Simulation summary

- AgScCl4 (space group No. 12): r2SCAN+rVV10 closest Sc–Cl contact distance 2.45 Å, closest Ag–Cl contact distance 2.65 Å
- Y2AgIn3 (space group No. 25): r2SCAN meta-GGA closest Ag–In contact distance 2.75 Å, NN In–In separation 2.87 Å, closest Y–In contact distance 3.25 Å, closest Y–Ag contact distance 3.28 Å
- SrCa3Ni2 (space group No. 12): r2SCAN+rVV10 NN Ni–Ni separation 2.30 Å, closest Ca–Ni contact distance 2.81 Å, closest Sr–Ni contact distance 3.03 Å
- Ti3VW (space group No. 2): r2SCAN meta-GGA closest V–W contact distance 2.61 Å, closest Ti–V contact distance 2.66 Å, closest Ti–W contact distance 2.69 Å
- Fe8As (space group No. 139): r2SCAN meta-GGA NN Fe–Fe separation 2.45 Å, closest Fe–As contact distance 2.46 Å
- Ba2MgIn7 (space group No. 115): r2SCAN meta-GGA NN In–In separation 2.84 Å, closest Mg–In contact distance 2.96 Å, closest Ba–In contact distance 3.73 Å
- YMg2 (space group Pnma): r2SCAN meta-GGA NN Mg–Mg separation 3.15 Å, closest Y–Mg contact distance 3.15 Å
- TeS7Cl2 (space group No. 62): r2SCAN+rVV10 NN S–S separation 2.01 Å, closest Te–Cl contact distance 2.42 Å